First-principles data

Sr$_4$BN$_3$F$_2$ (R$\bar{3}$m); hybrid DFT (HSE06); theoretical least direct gap 2.86 eV
NaAgTe (Pnma); DFT (r2SCAN); density 5.67 g/cm³; energy above competing phases -29 meV/atom; cohesive energy 2.73 eV/atom
Sn$_3$Hg$_2$F$_{14}$ (I4/m); DFT (r2SCAN); highest vibration at Γ, without the longitudinal shift 616 cm⁻¹; strongest Raman line between 120 and 400 cm⁻¹ 188 cm⁻¹; scattering efficiency of the strongest Raman line between 120 and 400 cm⁻¹ 116.4 10⁻⁹ per cm and steradian; scattering efficiency of all the Raman lines between 120 and 400 cm⁻¹, longitudinal ones aside 263.9 10⁻⁹ per cm and steradian; share of the strongest Raman line between 120 and 400 cm⁻¹ in the spectrum's area 13 %
AgCaAs (P$\bar{6}$2m); PET-OMAD; rise of pressure for each kelvin at fixed volume and 300 K by a learned potential 3.62 MPa/K
SrPtRh2O6 (C2/m); DFT (r2SCAN); magnetic moment 0.00 μB/atom
Ag2PdI6 (C2/m); r2SCAN+rVV10; magnetic moment 0.00 μB/atom
Ni$_2$MgSb (Fm$\bar{3}$m); DFT (r2SCAN); resistivity at 300 K 19.5 μΩ cm
Pt$_4$SiH$_2$ (I4/mmm), element: H; a learned potential, harmonic, on a structure that the potential relaxed and DFT didn't; lowest optical phonon at Γ (negative if imaginary) by a learned potential 73 cm⁻¹; highest phonon at Γ without the LO shift by a learned potential 702 cm⁻¹; lowest phonon among the waves that double the cell (negative if imaginary) by a learned potential 13 cm⁻¹; most imaginary phonon (negative, or 0 if there is none) by a learned potential 0 cm⁻¹; top of the phonon spectrum by a learned potential 709 cm⁻¹; mean phonon frequency by a learned potential 273 cm⁻¹
Mg$_2$BaSi$_2$ (I4/mmm); r2SCAN+rVV10; magnetic moment 0.00 μB/atom
AgHf$_2$ (I4/mmm); anisotropic Eliashberg theory in r2SCAN; superconducting temperature by anisotropic Eliashberg theory in r2SCAN 0.0 K
Y2Ti3O9 (Cc); a learned potential, on a structure that the potential relaxed and DFT didn't; volume by a learned potential, on a structure that it relaxed and DFT didn't 11.85 Å³ per atom; formation energy by a learned potential, on a structure that it relaxed and DFT didn't -3.563 eV per atom; energy above rivals by a learned potential, on a structure that it relaxed and DFT didn't 31 meV per atom
ScAlGeH (P4/nmm); DFT (r2SCAN); formation energy -0.39 eV/atom
SrNaP (P$\bar{6}$2m); r2SCAN+rVV10 (remark: without LO-TO splitting); highest zone-center phonon 252 cm-1
CuAlCl4 (P-42c); DFT (LDA); depth of absorption at 30.4 nm by TDDFT 128.7 nm; depth of absorption at 58.4 nm by TDDFT 10.7 nm; reflectance at 30.4 nm by TDDFT 0.29 %; reflectance at 58.4 nm by TDDFT 7.8 %; depth of absorption at 30.4 nm over that at 58.4 nm 12.0
CuLa$_2$CsTeSe$_3$ (Cmcm), element: Cu; PBEsol, harmonic; lowest optical phonon at Γ (negative if imaginary) by PBEsol 35 cm⁻¹; highest phonon at Γ without the LO shift by PBEsol 206 cm⁻¹; lowest phonon among the waves that double the cell (negative if imaginary) by PBEsol 20 cm⁻¹; most imaginary phonon (negative, or 0 if there is none) by PBEsol 0 cm⁻¹; top of the phonon spectrum by PBEsol 216 cm⁻¹; mean phonon frequency by PBEsol 108 cm⁻¹
GaYI (P$\bar{3}$m1); DFT (r2SCAN); plasmonic quality −ε1/ε2 at 633 nm 0.00; reflectance at 633 nm 46 %; transmittance of daylight through a film 10 nm thick 37 %